When Pd₂LuSb (Fm3̄m, cubic) is calculated with MACE-MPA-0 (machine-learned potential) (remark: doubtful: the cell is unstable against strain in DFT), the GH is 22.10 GPa, the VRH-averaged elastic modulus E is 62.29 GPa, the stiffness matrix element C11 is 123.2 GPa, the stiffness matrix element C12 is 109.6 GPa, the stiffness matrix element C44 is 45.84 GPa and the VRH Poisson's ratio is 0.409.

When HgLiRbTe₂ (I4̄m2, tetragonal) is calculated with PET-MAD-S 1.6 (machine-learned potential), the GH is 8.26 GPa, the VRH-averaged elastic modulus E is 21.59 GPa, the stiffness matrix element C11 is 40.56 GPa, the stiffness matrix element C12 is 4.43 GPa, the stiffness matrix element C13 is 10.96 GPa and the stiffness matrix element C33 is 33.43 GPa.

When AgAu₅Pd₆ (P2/m, monoclinic) is calculated with EAM (force field), the GH is 38.39 GPa, the VRH-averaged elastic modulus E is 107.2 GPa, the VRH Poisson's ratio is 0.397, the polycrystalline longitudinal elastic wave velocity vl is 3.846 km s⁻¹, the transverse sound velocity vt of the polycrystalline aggregate is 1.591 km s⁻¹ and the Debye temperature from elastic constants is 213.6 K.

When Zn₄Hg₃Te₇ (Cm, monoclinic) is calculated with Stillinger-Weber (force field), the GH is 17.32 GPa, the VRH-averaged elastic modulus E is 46.36 GPa, the VRH Poisson's ratio is 0.338, the polycrystalline longitudinal elastic wave velocity vl is 3.223 km s⁻¹, the transverse sound velocity vt of the polycrystalline aggregate is 1.594 km s⁻¹ and the Debye temperature from elastic constants is 170.4 K.

We ran PET-OMat-S (machine-learned potential) on Co₄RuW (F4̄3m, cubic) and found that its GH is 111.0 GPa, its VRH-averaged elastic modulus E is 266.8 GPa, its stiffness matrix element C11 is 308.4 GPa, its stiffness matrix element C12 is 69.48 GPa, its stiffness matrix element C44 is 105.7 GPa and its VRH Poisson's ratio is 0.202.

When GaCrMoC (P3̄m1, trigonal) is calculated with PET-OMat-S (machine-learned potential), the GH is 94.81 GPa, the VRH-averaged elastic modulus E is 238.0 GPa, the stiffness matrix element C11 is 257.8 GPa, the stiffness matrix element C12 is 73.34 GPa, the stiffness matrix element C13 is 132.6 GPa and the stiffness matrix element C33 is 288.0 GPa.

When InHf₂N (P6₃/mmc, hexagonal) is calculated with SevenNet-0 (machine-learned potential), the GH is 43.75 GPa, the VRH-averaged elastic modulus E is 119.6 GPa, the stiffness matrix element C11 is 216.0 GPa, the stiffness matrix element C12 is 105.9 GPa, the stiffness matrix element C13 is 125.7 GPa and the stiffness matrix element C33 is 198.9 GPa.

When AlIn5P4Sb2 (Cm) is calculated with MACE-MPA-0 (machine-learned potential), the GH is 24.60 GPa, the VRH-averaged elastic modulus E is 64.71 GPa, the VRH Poisson's ratio is 0.315, the empirically predicted hardness HV is 3.715 GPa, the polycrystalline longitudinal elastic wave velocity vl is 4.383 km s⁻¹ and the transverse sound velocity vt of the polycrystalline aggregate is 2.277 km s⁻¹.